MnFe2Pt3 (P2/m) was studied in PBEsol (remark: not the ground state), where its density equals 15.23 g/cm³, its average nearest-neighbor distance equals 2.614 Å, its a-axis length equals 4.577 Å, its cell parameter along the b axis equals 2.730 Å, its unit-cell edge length c equals 6.565 Å and its lattice angle β of the conventional cell equals 92.19 °.

rhombohedral K₂Rb₂SeTe (R3m, no. 160) was studied in r2SCAN, where its cell volume per atom equals 44.8 Å³ per atom.

Within PET-MAD-S 1.6 (machine-learned potential), monoclinic BiS₃Sb₂Sc₆ (C2/m, no. 12) is found to have a compression modulus of 77 GPa.

YZrCu2 (Fm-3m) was studied in WC, where its cell volume per atom equals 18.1 Å³ per atom.

Within HSE06, rhombohedral Ga₂Na₅ (R3̄m, no. 166) is found to have a formation enthalpy of 0.00 eV per atom.

Within PBEsol+DMFT, hexagonal MoRu₅ (P6̄2m, no. 189) is found to have a largest long-lived d-shell local moment in the paramagnetic state of 0.098 μ_B, a largest instantaneous d-shell moment m_inst of 1.776 μ_B and a QP mass enhancement of 1.167.

Within PET-OMAD-S (machine-learned potential), hexagonal Mg₅Zn (P6̄2m, no. 189) is found to have a formation enthalpy of 0.00 eV per atom.

orthorhombic CHf₃N₃Ta (Pmmm, no. 47) was studied in HSEsol, where its density of states within about 0.2 eV of the Fermi energy equals 0.244 states/eV per atom.

half-Heusler FeTeTi was studied in PBEsol+DMFT, where its largest long-lived d-shell local moment in the paramagnetic state equals 0.040 μ_B and its largest instantaneous d-shell moment m_inst equals 1.639 μ_B.

tetragonal AlGa₂N₄Sc (P4̄m2, no. 115) (-3% biaxial strain in the (110) plane) was studied in MACE-MPA-0 (machine-learned potential), where its strain energy Es equals 14.24 meV/atom and its average in-plane stress (σxx + σyy)/2 (tensile > 0) equals -6.635 GPa.

Within PBEsol, trigonal Ba₂MgO₃ (P3̄m1, no. 164) is found to have a cell volume per atom of 16.8 Å³ per atom.

Within HSE06, hexagonal Ag₃Al₂Sr (P6/mmm, no. 191) (remark: doubtful) is found to have a density of states within about 0.4 eV of the Fermi energy of 0.366 states/eV per atom.